We ran r2SCAN+rVV10//rev-vdW-DF2 on the reaction Rh(cod)(Cp)* → Rh(cyclo[CH2CH2CHCHCH2CHCHCH])(Cp)* + H* on Rh(111) (cod: 1,5-cyclooctadiene) (remark: the same calculation in rev-vdW-DF2 missed its lab check; the slab's lower magnetic state isn't used) and found that its activation barrier from the adsorbed reactant is 0.88 eV and its energy of the transition state relative to the gas-phase reactant is -1.05 eV.

We ran HSE06 on missing O atom near the interface of amorphous HfO₂ with amorphous InGa₃Zn₂O₈ (5.5 Å into the amorphous HfO2 from interface 2, at a site bonded to 4 Hf) (remark: one site in one model; one charge is only metastable; a nearby site is lower; a lower state of another sort isn't counted; a lower structure may be missing; this method missed its lab check) and found that its transition level above valence band of amorphous InGa3Zn2O8 (+2/+1) is 3.10 eV, its transition level below conduction band of amorphous InGa3Zn2O8 (+2/+1) is -0.24 eV, its transition level above valence band of amorphous HfO2 (+2/+1) is 3.00 eV and its transition level below conduction band of amorphous HfO2 (+2/+1) is 2.56 eV.